{"formula": "amorphous In-Ga-Zn-O (In:Ga:Zn = 1:3:6)", "case": "O atom (bonded to 1 Ga and 3 Zn at 1.82 to 2.07 Å), defect-free, quenched sample 6", "xc": "r2SCAN meta-GGA", "remark": "such values missed their lab check; a learned potential made the glass; the sign means little, as η is near 1", "quadrupole coupling C_Q of ¹⁷O [MHz]": -2.03, "field-gradient asymmetry η": 0.98}
{"formula": "amorphous In2O3", "case": "O atom (bonded to 4 In; 3.59 Å from the defect) at interstitial H (charge +1; as a hydroxyl; nearest metals In at 2.4 Å, In at 2.4 Å, In at 2.5 Å, In at 2.7 Å and In at 3.5 Å)", "xc": "HSE06 on r²SCAN geometries", "remark": "such values missed their lab check; a learned potential made the glass; the structure isn't a minimum in HSE06", "quadrupole coupling C_Q of ¹⁷O [MHz]": -2.11}
{"formula": "amorphous In-Ga-Zn oxide (In:Ga:Zn = 3:2:1)", "case": "O atom (bonded to 2 In and 1 Ga; to 2 In and 2 Ga without the defect; 3.37 Å from the defect) at interstitial H (charge -1; as a hydroxyl; nearest metals Ga at 2.4 Å, In at 2.8 Å, In at 3.0 Å, In at 3.2 Å and Ga at 3.2 Å)", "xc": "r2SCAN meta-GGA", "remark": "such values missed their lab check; a learned potential made the glass; it may ionize in a larger cell; metals trap two of the electrons, and in HSE06 such forms are almost never as stable as charge +1; includes a lasting rearrangement of the glass", "quadrupole coupling C_Q of ¹⁷O [MHz]": -4.92, "field-gradient asymmetry η": 0.73}
{"formula": "a-Ga-Zn-O (cation ratio Ga:Zn = 1:1)", "case": "O atom (bonded to 1 Ga and 2 Zn; 2.74 Å from the defect) at an O vacancy holding one H (charge +1; as H on metal; the missing O was bonded to 2 Ga and 1 Zn; nearest metals Ga at 1.5 Å, Ga at 2.1 Å, Zn at 2.3 Å, Ga at 3.3 Å and Ga at 3.4 Å)", "xc": "HSE06 on r²SCAN geometries", "remark": "such values missed their lab check; a learned potential made the glass", "quadrupole coupling C_Q of ¹⁷O [MHz]": -3.05}
{"formula": "a-Ga-Zn-O (cation ratio Ga:Zn = 1:5)", "case": "O atom (bonded to 4 Zn; 3.58 Å from the defect) at interstitial H (charge -1; as H on metal; nearest metals Zn at 1.6 Å, Zn at 1.7 Å, Zn at 2.5 Å, Zn at 3.0 Å and Ga at 3.0 Å)", "xc": "r2SCAN meta-GGA", "remark": "such values missed their lab check; a learned potential made the glass; usually not the lowest form at this charge; includes a lasting rearrangement of the glass", "quadrupole coupling C_Q of ¹⁷O [MHz]": 2.93, "field-gradient asymmetry η": 0.86}
{"formula": "amorphous In-Zn oxide (In:Zn = 1:2)", "case": "O atom (bonded to 3 In and 1 Zn; 3.46 Å from the defect) at an O vacancy holding one H (charge -1; as H on metal; the missing O was bonded to 2 In and 2 Zn; nearest metals Zn at 1.9 Å, In at 2.1 Å, Zn at 2.4 Å, In at 2.5 Å and Zn at 2.9 Å)", "xc": "HSE06 on r²SCAN geometries", "remark": "such values missed their lab check; a learned potential made the glass; it may ionize in a larger cell; metals trap two of the electrons, and in HSE06 such forms are almost never as stable as charge +1; includes a lasting rearrangement of the glass; the sign means little, as η is near 1", "quadrupole coupling C_Q of ¹⁷O [MHz]": -2.92}
{"formula": "amorphous In-Ga-Zn-O (In:Ga:Zn = 1:2:1)", "case": "O atom (bonded to 2 Ga and 2 Zn; 2.56 Å from the defect) at interstitial H (charge -1; as a hydroxyl; nearest metals Ga at 2.2 Å, Zn at 2.4 Å, Zn at 2.5 Å, Ga at 2.5 Å and Zn at 2.6 Å)", "xc": "LAK on r²SCAN geometries", "remark": "such values missed their lab check; a learned potential made the glass; metals trap two of the electrons, and in HSE06 such forms are almost never as stable as charge +1; includes a lasting rearrangement of the glass", "quadrupole coupling C_Q of ¹⁷O [MHz]": 1.79}
{"formula": "amorphous In-Ga-Zn-O (In:Ga:Zn = 5:1:3)", "case": "O atom (bonded to 1 In, 1 Ga and 2 Zn; 2.49 Å from the defect) at an O vacancy (charge 0; the missing O was bonded to 1 In, 1 Ga and 1 Zn; nearest metals Ga at 1.4 Å, Zn at 1.6 Å, In at 2.1 Å, Zn at 3.3 Å and Zn at 3.4 Å)", "xc": "LAK on r²SCAN geometries", "remark": "such values missed their lab check; a learned potential made the glass", "quadrupole coupling C_Q of ¹⁷O [MHz]": -2.18}
{"formula": "non-crystalline InGaZnO4", "case": "O atom (bonded to 1 Ga and 2 Zn; to 1 In, 1 Ga and 2 Zn without the defect; 2.77 Å from the defect) at interstitial H (charge +1; as a hydroxyl; nearest metals Ga at 2.5 Å, Ga at 2.5 Å, In at 2.8 Å, In at 2.8 Å and Ga at 3.2 Å)", "xc": "LAK on r²SCAN geometries", "remark": "such values missed their lab check; a learned potential made the glass; includes a lasting rearrangement of the glass", "quadrupole coupling C_Q of ¹⁷O [MHz]": -3.49}
{"formula": "amorphous In-Ga-Zn-O (In:Ga:Zn = 3:1:1)", "case": "O atom (bonded to 1 In and 2 Ga; to 2 In and 2 Ga without the defect; 3.63 Å from the defect) at an O vacancy (charge 0; the missing O was bonded to 4 In; nearest metals In at 1.8 Å, In at 1.9 Å, In at 2.3 Å, In at 2.8 Å and Zn at 3.8 Å)", "xc": "HSE06 on r²SCAN geometries", "remark": "such values missed their lab check; a learned potential made the glass; the structure isn't a minimum in HSE06; includes a lasting rearrangement of the glass; the sign means little, as η is near 1", "quadrupole coupling C_Q of ¹⁷O [MHz]": 3.74}
{"formula": "a-In-Zn-O (cation ratio In:Zn = 5:1)", "case": "O atom (bonded to 3 In and 1 Zn; 3.10 Å from the defect) at interstitial H (charge -1; as a hydroxyl; nearest metals Zn at 2.6 Å, In at 2.6 Å, In at 2.7 Å, In at 2.8 Å and In at 2.8 Å)", "xc": "r2SCAN meta-GGA", "remark": "such values missed their lab check; a learned potential made the glass; it may ionize in a larger cell; metals trap two of the electrons, and in HSE06 such forms are almost never as stable as charge +1; includes a lasting rearrangement of the glass", "quadrupole coupling C_Q of ¹⁷O [MHz]": 2.81, "field-gradient asymmetry η": 0.89}
{"formula": "a-In-Ga-O (cation ratio In:Ga = 2:1)", "case": "O atom (bonded to 1 In and 3 Ga; to 3 Ga without the defect; 3.87 Å from the defect) at an O vacancy holding two H (charge 0; as two H on metals; the missing O was bonded to 2 In and 2 Ga; nearest metals In at 1.9 Å, Ga at 2.1 Å, In at 2.1 Å, Ga at 2.9 Å and Ga at 3.4 Å)", "xc": "r2SCAN meta-GGA", "remark": "such values missed their lab check; a learned potential made the glass; includes a lasting rearrangement of the glass", "quadrupole coupling C_Q of ¹⁷O [MHz]": 3.37, "field-gradient asymmetry η": 0.86}
{"formula": "amorphous In-Zn oxide (In:Zn = 2:1)", "case": "O atom (bonded to 3 In and 1 Zn; 3.02 Å from the defect) at interstitial H (charge -1; as a hydroxyl; nearest metals Zn at 2.5 Å, Zn at 2.6 Å, Zn at 2.6 Å, In at 2.7 Å and In at 2.8 Å)", "xc": "HSE06 on r²SCAN geometries", "remark": "such values missed their lab check; a learned potential made the glass; it may ionize in a larger cell; metals trap two of the electrons, and in HSE06 such forms are almost never as stable as charge +1", "quadrupole coupling C_Q of ¹⁷O [MHz]": 2.90}
{"formula": "a-Ga-Zn-O (cation ratio Ga:Zn = 5:1)", "case": "O atom (bonded to 2 Ga and 1 Zn; 3.97 Å from the defect) at an O vacancy holding two H (charge 0; as two H on metals; the missing O was bonded to 3 Ga; nearest metals Ga at 1.7 Å, Ga at 1.9 Å, Ga at 2.0 Å, Ga at 3.2 Å and Zn at 3.2 Å)", "xc": "HSE06 on r²SCAN geometries", "remark": "such values missed their lab check; a learned potential made the glass; includes a lasting rearrangement of the glass", "quadrupole coupling C_Q of ¹⁷O [MHz]": 5.14}
{"formula": "amorphous Ga-Zn oxide (Ga:Zn = 2:1)", "case": "O atom (bonded to 1 Ga and 2 Zn; 2.98 Å from the defect) at interstitial H (charge -1; as H on metal; nearest metals Ga at 1.6 Å, Zn at 1.8 Å, Zn at 3.0 Å, Ga at 3.4 Å and Ga at 3.4 Å)", "xc": "HSE06 on r²SCAN geometries", "remark": "such values missed their lab check; a learned potential made the glass; usually not the lowest form at this charge", "quadrupole coupling C_Q of ¹⁷O [MHz]": 5.56}
{"formula": "a-In-Zn-O (cation ratio In:Zn = 1:5)", "case": "O atom (bonded to 4 Zn; 2.96 Å from the defect) at an O vacancy holding two H (charge +2; as one H on metal and a hydroxyl; the missing O was bonded to 4 Zn; nearest metals Zn at 1.7 Å, Zn at 2.0 Å, Zn at 2.2 Å, Zn at 2.6 Å and In at 3.1 Å)", "xc": "LAK on r²SCAN geometries", "remark": "such values missed their lab check; a learned potential made the glass; includes a lasting rearrangement of the glass", "quadrupole coupling C_Q of ¹⁷O [MHz]": -1.35}